formula & space group & case & method & result \\
\hline
rhombohedral Li2MoO6Zr & R-3, #148 & - & LDA & average volume per atom 10 Å³/atom \\
tetragonal CoNiSi6V (100) surface & I4mm, #107 & 7.2 Å thick & LDA & WF 4.8 eV \\